First-principles data

G₀W₀@r²SCAN gives ZrNbO4F (P222_1, orthorhombic) a fast impact-ionisation onset E_onset (electrons, G0W0) of 9.21 eV, a computed Eg (G0W0, as used in the ionization rates) of 5.32 eV, a G0W0 onset energy for rapid impact ionization by hot holes of 16.2 eV and a G_0W_0 lifetime τe at E − E_CBM = 15 eV of 1.29 fs.
G₀W₀@r²SCAN predicts that Ag2HgSiSeS3 (Pmn2_1, orthorhombic) has a fast impact-ionisation onset E_onset (electrons, G0W0) of 6.82 eV, a G0W0 onset energy for rapid impact ionization by hot holes of 5.1 eV, a G_0W_0 lifetime τe at E − E_CBM = 15 eV of 0.69 fs and a computed Eg (G0W0, as used in the ionization rates) of 1.53 eV.
G₀W₀@r²SCAN gives Cd3Te2S (P3m1, trigonal) a fast impact-ionisation onset E_onset (electrons, G0W0) of 7.06 eV, a computed Eg (G0W0, as used in the ionization rates) of 1.23 eV, a G0W0 onset energy for rapid impact ionization by hot holes of 7.8 eV and a G_0W_0 lifetime τe at E − E_CBM = 15 eV of 0.62 fs.
G₀W₀@r²SCAN predicts that rutile tin dioxide has a fast impact-ionisation onset E_onset (electrons, G0W0) of 12.92 eV, a computed Eg (G0W0, as used in the ionization rates) of 3.41 eV, a G0W0 onset energy for rapid impact ionization by hot holes of 7.7 eV and a G_0W_0 lifetime τe at E − E_CBM = 15 eV of 5.74 fs. Measurements on it find a band gap of 3.7 eV (rutile).
G₀W₀@r²SCAN gives InTeS (P2_1/c, monoclinic) a fast impact-ionisation onset E_onset (electrons, G0W0) of 5.2 eV, a computed Eg (G0W0, as used in the ionization rates) of 0.70 eV, a G0W0 onset energy for rapid impact ionization by hot holes of 4.1 eV and a G_0W_0 lifetime τe at E − E_CBM = 15 eV of 0.54 fs.
G₀W₀@r²SCAN predicts that Na3Se2S (P-62m) has a fast impact-ionisation onset E_onset (electrons, G0W0) of 9.41 eV, a computed Eg (G0W0, as used in the ionization rates) of 2.01 eV, a G0W0 onset energy for rapid impact ionization by hot holes of 10.8 eV and a G_0W_0 lifetime τe at E − E_CBM = 15 eV of 1.08 fs.
G₀W₀@r²SCAN gives Mg2SnGeP4 (I-4, tetragonal) a fast impact-ionisation onset E_onset (electrons, G0W0) of 4.98 eV, a computed Eg (G0W0, as used in the ionization rates) of 2.46 eV and a G_0W_0 lifetime τe at E − E_CBM = 15 eV of 0.45 fs.
G₀W₀@r²SCAN predicts that zircon (ZrSiO4) has a fast impact-ionisation onset E_onset (electrons, G0W0) of 10.3 eV, a G0W0 onset energy for rapid impact ionization by hot holes of 17.7 eV, a G_0W_0 lifetime τe at E − E_CBM = 15 eV of 1.69 fs and a computed Eg (G0W0, as used in the ionization rates) of 7.30 eV. In experiments on it, the band gap is 6.5 eV (body-centred tetragonal, approximate).